BiAlS2 (C2/c, #15) was studied in r²SCAN, where its vibrational contribution to the free energy at 50 K equals 39 meV per atom, its vibrational contribution to the free energy at 100 K equals 34 meV per atom, its vibrational contribution to the free energy at 200 K equals 16 meV per atom, its vibrational contribution to the free energy at 298 K equals -12 meV per atom, its vibrational contribution to the free energy at 600 K equals -139 meV per atom and its vibrational contribution to the free energy at 1000 K equals -366 meV per atom.

Within r²SCAN, Ac2Zr2O7 (Fd-3m, #227) is found to have a vibrational contribution to the free energy at 50 K of 55 meV per atom, a vibrational contribution to the free energy at 100 K of 53 meV per atom, a vibrational contribution to the free energy at 200 K of 41 meV per atom, a vibrational contribution to the free energy at 298 K of 21 meV per atom, a vibrational contribution to the free energy at 600 K of -78 meV per atom and a vibrational contribution to the free energy at 1000 K of -267 meV per atom.

Within r²SCAN, CaPdSeO6 (P312, #149) is found to have a vibrational contribution to the free energy at 50 K of 76 meV per atom, a vibrational contribution to the free energy at 100 K of 75 meV per atom, a vibrational contribution to the free energy at 200 K of 69 meV per atom, a vibrational contribution to the free energy at 298 K of 56 meV per atom, a vibrational contribution to the free energy at 600 K of -19 meV per atom and a vibrational contribution to the free energy at 1000 K of -171 meV per atom.

BaSr2O3 (Immm, #71) was studied in r²SCAN, where its vibrational contribution to the free energy at 50 K equals 36 meV per atom, its vibrational contribution to the free energy at 100 K equals 33 meV per atom, its vibrational contribution to the free energy at 200 K equals 17 meV per atom, its vibrational contribution to the free energy at 298 K equals -10 meV per atom, its vibrational contribution to the free energy at 600 K equals -134 meV per atom and its vibrational contribution to the free energy at 1000 K equals -358 meV per atom.

MgHgSeS (R3m) was studied in r²SCAN+rVV10, where its vibrational contribution to the free energy at 50 K equals 29 meV per atom, its vibrational contribution to the free energy at 100 K equals 23 meV per atom, its vibrational contribution to the free energy at 200 K equals -2 meV per atom, its vibrational contribution to the free energy at 298 K equals -38 meV per atom, its vibrational contribution to the free energy at 600 K equals -188 meV per atom and its vibrational contribution to the free energy at 1000 K equals -448 meV per atom.

Sr6GaN5 (P63/mcm, #193) was studied in r²SCAN, where its vibrational contribution to the free energy at 50 K equals 43 meV per atom, its vibrational contribution to the free energy at 100 K equals 39 meV per atom, its vibrational contribution to the free energy at 200 K equals 23 meV per atom, its vibrational contribution to the free energy at 298 K equals -2 meV per atom, its vibrational contribution to the free energy at 600 K equals -121 meV per atom and its vibrational contribution to the free energy at 1000 K equals -337 meV per atom.

BaCu(PO4)F (P212121) was studied in r²SCAN, where its vibrational contribution to the free energy at 50 K equals 73 meV per atom, its vibrational contribution to the free energy at 100 K equals 71 meV per atom, its vibrational contribution to the free energy at 200 K equals 60 meV per atom, its vibrational contribution to the free energy at 298 K equals 42 meV per atom, its vibrational contribution to the free energy at 600 K equals -50 meV per atom and its vibrational contribution to the free energy at 1000 K equals -225 meV per atom.

tantalum hemicarbide (Pbcn, #60) was studied in r²SCAN, where its vibrational contribution to the free energy at 50 K equals 59 meV per atom, its vibrational contribution to the free energy at 100 K equals 56 meV per atom, its vibrational contribution to the free energy at 200 K equals 43 meV per atom, its vibrational contribution to the free energy at 298 K equals 22 meV per atom, its vibrational contribution to the free energy at 600 K equals -81 meV per atom and its vibrational contribution to the free energy at 1000 K equals -273 meV per atom.

KZn4Sb3O12 (R3, #146) was studied in r²SCAN, where its vibrational contribution to the free energy at 50 K equals 66 meV per atom, its vibrational contribution to the free energy at 100 K equals 65 meV per atom, its vibrational contribution to the free energy at 200 K equals 55 meV per atom, its vibrational contribution to the free energy at 298 K equals 38 meV per atom, its vibrational contribution to the free energy at 600 K equals -50 meV per atom and its vibrational contribution to the free energy at 1000 K equals -221 meV per atom.

MnCo2Ga3 (P4/mmm, #123) was studied in r²SCAN, where its vibrational contribution to the free energy at 50 K equals 34 meV per atom, its vibrational contribution to the free energy at 100 K equals 31 meV per atom, its vibrational contribution to the free energy at 200 K equals 15 meV per atom, its vibrational contribution to the free energy at 298 K equals -11 meV per atom, its vibrational contribution to the free energy at 600 K equals -135 meV per atom and its vibrational contribution to the free energy at 1000 K equals -358 meV per atom.

magnesium tetraborate (Cmcm, #63) was studied in r²SCAN, where its vibrational contribution to the free energy at 50 K equals 125 meV per atom, its vibrational contribution to the free energy at 100 K equals 124 meV per atom, its vibrational contribution to the free energy at 200 K equals 122 meV per atom, its vibrational contribution to the free energy at 298 K equals 116 meV per atom, its vibrational contribution to the free energy at 600 K equals 73 meV per atom and its vibrational contribution to the free energy at 1000 K equals -31 meV per atom.

Within r²SCAN+U, CaV2(PO4)3 (C2, #5) is found to have a vibrational contribution to the free energy at 50 K of 90 meV per atom, a vibrational contribution to the free energy at 100 K of 89 meV per atom, a vibrational contribution to the free energy at 200 K of 82 meV per atom, a vibrational contribution to the free energy at 298 K of 68 meV per atom, a vibrational contribution to the free energy at 600 K of -5 meV per atom and a vibrational contribution to the free energy at 1000 K of -153 meV per atom.

AlB12C2 (Cm, #8) was studied in r²SCAN, where its vibrational contribution to the free energy at 50 K equals 129 meV per atom, its vibrational contribution to the free energy at 100 K equals 129 meV per atom, its vibrational contribution to the free energy at 200 K equals 127 meV per atom, its vibrational contribution to the free energy at 298 K equals 123 meV per atom, its vibrational contribution to the free energy at 600 K equals 86 meV per atom and its vibrational contribution to the free energy at 1000 K equals -9 meV per atom.

Within r²SCAN, RuAsTe (P21/c, #14) is found to have a vibrational contribution to the free energy at 50 K of 34 meV per atom, a vibrational contribution to the free energy at 100 K of 31 meV per atom, a vibrational contribution to the free energy at 200 K of 15 meV per atom, a vibrational contribution to the free energy at 298 K of -11 meV per atom, a vibrational contribution to the free energy at 600 K of -135 meV per atom and a vibrational contribution to the free energy at 1000 K of -358 meV per atom.

manganese(II) bromide (P-3m1, #164) was studied in r²SCAN+U+rVV10, where its vibrational contribution to the free energy at 50 K equals 22 meV per atom, its vibrational contribution to the free energy at 100 K equals 16 meV per atom, its vibrational contribution to the free energy at 200 K equals -10 meV per atom, its vibrational contribution to the free energy at 298 K equals -48 meV per atom, its vibrational contribution to the free energy at 600 K equals -206 meV per atom and its vibrational contribution to the free energy at 1000 K equals -477 meV per atom.

Within r²SCAN, Ca9O2F14 (P-3, #147) is found to have a vibrational contribution to the free energy at 50 K of 48 meV per atom, a vibrational contribution to the free energy at 100 K of 47 meV per atom, a vibrational contribution to the free energy at 200 K of 36 meV per atom, a vibrational contribution to the free energy at 298 K of 16 meV per atom, a vibrational contribution to the free energy at 600 K of -85 meV per atom and a vibrational contribution to the free energy at 1000 K of -277 meV per atom.

CuScSe2 (C2/m, #12) was studied in r²SCAN, where its vibrational contribution to the free energy at 50 K equals 28 meV per atom, its vibrational contribution to the free energy at 100 K equals 24 meV per atom, its vibrational contribution to the free energy at 200 K equals 3 meV per atom, its vibrational contribution to the free energy at 298 K equals -29 meV per atom, its vibrational contribution to the free energy at 600 K equals -169 meV per atom and its vibrational contribution to the free energy at 1000 K equals -415 meV per atom.

Rb2PtTe2 (Immm, #71) was studied in r²SCAN+rVV10, where its vibrational contribution to the free energy at 50 K equals 15 meV per atom, its vibrational contribution to the free energy at 100 K equals 7 meV per atom, its vibrational contribution to the free energy at 200 K equals -26 meV per atom, its vibrational contribution to the free energy at 298 K equals -70 meV per atom, its vibrational contribution to the free energy at 600 K equals -251 meV per atom and its vibrational contribution to the free energy at 1000 K equals -551 meV per atom.

Within r²SCAN+rVV10, Ag3NbS4 (P-43m) is found to have a vibrational contribution to the free energy at 50 K of 34 meV per atom, a vibrational contribution to the free energy at 100 K of 28 meV per atom, a vibrational contribution to the free energy at 200 K of 6 meV per atom, a vibrational contribution to the free energy at 298 K of -26 meV per atom, a vibrational contribution to the free energy at 600 K of -167 meV per atom and a vibrational contribution to the free energy at 1000 K of -412 meV per atom.

Within r²SCAN, BaSi7N10 (Pc, #7) is found to have a vibrational contribution to the free energy at 50 K of 108 meV per atom, a vibrational contribution to the free energy at 100 K of 107 meV per atom, a vibrational contribution to the free energy at 200 K of 102 meV per atom, a vibrational contribution to the free energy at 298 K of 92 meV per atom, a vibrational contribution to the free energy at 600 K of 35 meV per atom and a vibrational contribution to the free energy at 1000 K of -91 meV per atom.

Rb2MnCrS4 (Fddd) was studied in r²SCAN+rVV10, where its vibrational contribution to the free energy at 50 K equals 33 meV per atom, its vibrational contribution to the free energy at 100 K equals 28 meV per atom, its vibrational contribution to the free energy at 200 K equals 6 meV per atom, its vibrational contribution to the free energy at 298 K equals -27 meV per atom, its vibrational contribution to the free energy at 600 K equals -168 meV per atom and its vibrational contribution to the free energy at 1000 K equals -413 meV per atom.

Gd6WO12 (R-3, #148) was studied in r²SCAN, where its vibrational contribution to the free energy at 50 K equals 58 meV per atom, its vibrational contribution to the free energy at 100 K equals 55 meV per atom, its vibrational contribution to the free energy at 200 K equals 44 meV per atom, its vibrational contribution to the free energy at 298 K equals 25 meV per atom, its vibrational contribution to the free energy at 600 K equals -73 meV per atom and its vibrational contribution to the free energy at 1000 K equals -258 meV per atom.

Within r²SCAN+rVV10, La2OSe2 (Pnma, #62) is found to have a vibrational contribution to the free energy at 50 K of 30 meV per atom, a vibrational contribution to the free energy at 100 K of 26 meV per atom, a vibrational contribution to the free energy at 200 K of 5 meV per atom, a vibrational contribution to the free energy at 298 K of -27 meV per atom, a vibrational contribution to the free energy at 600 K of -167 meV per atom and a vibrational contribution to the free energy at 1000 K of -411 meV per atom.

Within r²SCAN, Ba2MgReN4 (P21/m, #11) is found to have a vibrational contribution to the free energy at 50 K of 57 meV per atom, a vibrational contribution to the free energy at 100 K of 54 meV per atom, a vibrational contribution to the free energy at 200 K of 40 meV per atom, a vibrational contribution to the free energy at 298 K of 18 meV per atom, a vibrational contribution to the free energy at 600 K of -87 meV per atom and a vibrational contribution to the free energy at 1000 K of -282 meV per atom.

MgSn2O3 (Pnma, #62) was studied in r²SCAN, where its vibrational contribution to the free energy at 50 K equals 54 meV per atom, its vibrational contribution to the free energy at 100 K equals 52 meV per atom, its vibrational contribution to the free energy at 200 K equals 40 meV per atom, its vibrational contribution to the free energy at 298 K equals 20 meV per atom, its vibrational contribution to the free energy at 600 K equals -81 meV per atom and its vibrational contribution to the free energy at 1000 K equals -272 meV per atom.

Within r²SCAN+rVV10, CuP4Se4I (Cmce, #64) is found to have a vibrational contribution to the free energy at 50 K of 36 meV per atom, a vibrational contribution to the free energy at 100 K of 31 meV per atom, a vibrational contribution to the free energy at 200 K of 10 meV per atom, a vibrational contribution to the free energy at 298 K of -21 meV per atom, a vibrational contribution to the free energy at 600 K of -156 meV per atom and a vibrational contribution to the free energy at 1000 K of -395 meV per atom.

YAgW2O8 (P2/c, #13) was studied in r²SCAN, where its vibrational contribution to the free energy at 50 K equals 66 meV per atom, its vibrational contribution to the free energy at 100 K equals 64 meV per atom, its vibrational contribution to the free energy at 200 K equals 52 meV per atom, its vibrational contribution to the free energy at 298 K equals 32 meV per atom, its vibrational contribution to the free energy at 600 K equals -64 meV per atom and its vibrational contribution to the free energy at 1000 K equals -245 meV per atom.

Within r²SCAN+rVV10, ordered InSb0.75As0.25 (P-43m, #215) is found to have a vibrational contribution to the free energy at 50 K of 22 meV per atom, a vibrational contribution to the free energy at 100 K of 15 meV per atom, a vibrational contribution to the free energy at 200 K of -13 meV per atom, a vibrational contribution to the free energy at 298 K of -51 meV per atom, a vibrational contribution to the free energy at 600 K of -214 meV per atom and a vibrational contribution to the free energy at 1000 K of -490 meV per atom.

Within r²SCAN+U, chromium(II) oxide (Cccm, #66) is found to have a vibrational contribution to the free energy at 50 K of 66 meV per atom, a vibrational contribution to the free energy at 100 K of 64 meV per atom, a vibrational contribution to the free energy at 200 K of 56 meV per atom, a vibrational contribution to the free energy at 298 K of 40 meV per atom, a vibrational contribution to the free energy at 600 K of -45 meV per atom and a vibrational contribution to the free energy at 1000 K of -214 meV per atom.

Within r²SCAN, ordered Sr0.5Ca0.5N2 (C2, #5) is found to have a vibrational contribution to the free energy at 50 K of 68 meV per atom, a vibrational contribution to the free energy at 100 K of 66 meV per atom, a vibrational contribution to the free energy at 200 K of 55 meV per atom, a vibrational contribution to the free energy at 298 K of 36 meV per atom, a vibrational contribution to the free energy at 600 K of -61 meV per atom and a vibrational contribution to the free energy at 1000 K of -244 meV per atom.

Zn4P6N12S (I-43m) was studied in r²SCAN, where its vibrational contribution to the free energy at 50 K equals 102 meV per atom, its vibrational contribution to the free energy at 100 K equals 101 meV per atom, its vibrational contribution to the free energy at 200 K equals 96 meV per atom, its vibrational contribution to the free energy at 298 K equals 85 meV per atom, its vibrational contribution to the free energy at 600 K equals 23 meV per atom and its vibrational contribution to the free energy at 1000 K equals -110 meV per atom.

Hg2CdSe2S (Cmc21, #36) was studied in r²SCAN+rVV10, where its vibrational contribution to the free energy at 50 K equals 20 meV per atom, its vibrational contribution to the free energy at 100 K equals 11 meV per atom, its vibrational contribution to the free energy at 200 K equals -21 meV per atom, its vibrational contribution to the free energy at 298 K equals -64 meV per atom, its vibrational contribution to the free energy at 600 K equals -239 meV per atom and its vibrational contribution to the free energy at 1000 K equals -532 meV per atom.